## (010) GaAlAsSb surface (No. 8), 13.3 Å thick film
r2SCAN results
surface energy σ: 0.41 J m-2